LiZn4P3 (R-3m) / r²SCAN / electrons per atom (filled shells, Zn 3d) 10 / band centre from the valence band top (filled shells, Zn 3d) -7.47 eV / electrons per atom (filled shells, P 3p) 4.8 / band centre from the valence band top (filled shells, P 3p) -3.09 eV